Computed values

Within DFT (r2SCAN), Sc2InN(10-12) surface (space group P63/mmc) is found to have a surface energy σ of 1.42 J/m^2.